{"compound": "thermal ALD of Ni2Si on Ni-terminated δ-Ni2Si(100) (axes b < a < c) from Ni(CH2CHCH2)2, then SiH3Cl", "system": "doses: 10 Pa for 2 s then 100 Pa for 10 s, with 5 s purges", "method": "a mean-field microkinetic model on r2SCAN+rVV10//rev-vdW-DF2 (worse than guessing on published processes)", "remark": "this model missed its lab check; growth from the precursor alone may be false; the precursor already loosens a ligand as it lands; the model has no sink for the precursor's carbon, so any that stays limits growth; saturation is unsure, as dense layers rebuild the surface; self-limited growth, off the film's composition, with solid C favoured", "net Ni growth per cycle (100 °C) [atoms/nm²]": 4.9, "net Si growth per cycle (100 °C) [atoms/nm²]": 5.0}
{"compound": "three-step thermal ALD of NiSi with Ni(CO)4, SiCl4 and H2 pulses, in that order, on NiSi(111) with mixed Ni–Si termination", "system": "doses: 10 Pa for 2 s then 100 Pa for 10 s then 100 Pa for 10 s, with 5 s purges", "method": "a mean-field microkinetic model on rev-vdW-DF2 (worse than guessing on published processes)", "remark": "this model missed its lab check; growth from the precursor alone may be false; the model has no sink for the precursor's carbon, so any that stays limits growth; no growth of NiSi, with solid C favoured; that may be false, as this functional puts deposition too far uphill", "net Ni growth per cycle (100 °C) [atoms/nm²]": 0.00, "net Si growth per cycle (100 °C) [atoms/nm²]": 0.00}